Cd3HgSTe3 (space group Pm) by DFT-r2SCAN => direction-averaged hole mass m$_{h}$ (harmonic mean) 0.176 m0
RbTl$_{2}$NbSe$_{4}$ (space group I$\bar{4}$2m, #121), at 3 GPa by DFT-r2SCAN (remark: without LO-TO splitting) => ω$_{max}$(Γ) 319 1/cm
AgSeO3 (space group P21/m), +3% biaxial strain in the (001) plane by DFT-r2SCAN => lowest q = 0 optical phonon frequency ν$_{opt}$ (minus sign if imaginary) -231.0 1/cm
sodium sulfide (space group Pnma, #62) by DFT-PBEsol => calculated band gap 2.16 eV
La$_{2}$Y$_{2}$Sn$_{2}$O (space group I4/mmm, #139) by SevenNet-l3i5 (machine-learned potential) => elastic tensor component C$_{44}$ 13.26 GPa, ν$_{H}$ 0.367, isotropic aggregate V$_{P}$ 4.037 km s⁻¹, transverse elastic wave velocity in the polycrystal 1.852 km s⁻¹, Debye temperature derived from elastic moduli 207.2 K
Pt5Au (space group P4/mmm) by WC => DOS near E$_{F}$ (about ±0.2 eV) 1.497 states/eV per atom
Ta2Ru (space group P4/mmm) by PBEsol+DMFT => largest screened d-shell local moment in the paramagnetic phase 0.115 Bohr magnetons, largest instantaneous d-shell magnetic moment 1.508 Bohr magnetons, ratio of the quasiparticle effective mass to the band mass 1.082
Gd$_{3}$RbNa$_{2}$S$_{6}$ (space group C2/m, #12) by DFT-HSE06 => direction-averaged hole mass m$_{h}$ (harmonic mean) 0.517 m0, Hill shear modulus 26.64 GPa, Hill-averaged Young's modulus 66.56 GPa, maximum local spin moment 7.014 Bohr magnetons, ν$_{H}$ 0.249, isotropic aggregate V$_{P}$ 4.289 km s⁻¹